Calculated properties

Within DD-r2SCANH with spin-orbit coupling, Li2CuPSe4 in I-4 is found to have a smallest vertical gap relative to the band gap E_g, both from DD-r2SCANH of 0.01 eV.
Within r²SCAN, Fe7Be6Al in #123 (no spin) is found to have an E_f of 0.2 eV per atom.
NaCuO2 in C2/m was studied in r2SCAN+U+rVV10, where its shear modulus of elasticity equals 41 GPa and its E-modulus equals 104 GPa.
Within r²SCAN, Eu4ZrN4 in #166 is found to have a shear modulus of elasticity of 25 GPa and an E-modulus of 66 GPa.
CsZnPH4Br4 in #14 was studied in r2SCAN+U, scaled to measurement, where its E_em(Mn²⁺) from r²SCAN+U equals 2.35 eV.
Fr2O in #62 was studied in r2SCAN+rVV10, where its volumetric mass density equals 7.67 g/cm³ and its ΔE vs. competing phases equals 53 meV per atom.
Within r²SCAN, AgCu4ZnO8 in #8 is found to have a theoretical band gap of 0.0 eV.
PtZn3 in #221 was studied in r2SCAN+rVV10, where its bulk modulus equals 156 GPa.
A (111) slab of HfGaAl2 in #123 was studied in r²SCAN, where its work function φ equals 4.3 eV.
Within HSE06, wurtz-kesterite Cu2ZnGeO4 is found to have a theoretical band gap of 1.1 eV.
Within r2SCAN+rVV10, a (210) slab of Al5As3Se3 in #26 (remark: perhaps lowered by a distortion) is found to have a surface energy σ of 0.7 J/m2.
Al2S3 in #167 was studied in r²SCAN, where its shear modulus of elasticity equals 60 GPa and its E-modulus equals 151 GPa.
CrNbMo2O10 in Pmn21 was studied in r2SCAN+U, where its OH* binding free energy ΔG_OH equals 1.22 eV, its overpotential for the oxygen evolution reaction (OER) equals 0.71 V and its ΔG_O* − ΔG_OH* equals 1.08 eV.
Y18HfMo5O36 in #147 was studied in r2SCAN+U (remark: the magnetic order is undecided), where its maximum atomic magnetic moment μ_max equals 1.82 μ_B, its magnetization equals 0.03 T and its E(lowest non-FM order) − E(FM) equals -1 meV per magnetic atom.
NiVO3 in #2 was studied in r²SCAN, where its V/N equals 10 Å³/atom.
Within r2SCAN+rVV10, In3SnTe3I2 in #156 is found to have a total magnetic moment per atom of 0.0 μB/atom.
Within HSEsol, Li4Ca2MgSi2N6 in C2/m is found to have a total magnetic moment per atom of 0.0 μB/atom.
LaAsTe in #129 was studied in r2SCAN+rVV10, where its E_f equals -1.4 eV per atom.
Within r2SCAN+rVV10, AgBiS2 in #152 is found to have a volumetric mass density of 6.99 g/cm³, a ΔE vs. competing phases of -5 meV per atom and an atomization energy per atom of 3.30 eV per atom. Measurements on AgBiS2 (matildite, P-3m1) find a density of 6.9 g/cm³ (measured density).
Within r²SCAN, the (100) surface of Pd3B in Cmcm is found to have a surface energy σ of 1.3 J/m2.
Within r²SCAN, LaNi2Sb2 in #129 is found to have a V/N of 20 Å³/atom.
Within HSE06, Nb3VO6(SO4)4 in #1 is found to have a theoretical band gap with SOC of 2.88 eV.
InBrCl2 in #12 was studied in r2SCAN+rVV10, where its electron DOS mass equals 0.47 m_0, its valence-band DOS effective mass equals 3.23 m_0, its smallest splitting between the lowest and next conduction bands near the conduction band minimum equals 0.56 eV, its minimum directional electron effective mass equals 0.39 m_0, its heaviest principal electron mass equals 0.57 m_0 and its energy of the lowest opposite-spin conduction state above the conduction band minimum equals 0.00 eV.
Within HSE06, Sc2WO6 in #162 is found to have a theoretical band gap of 3.8 eV.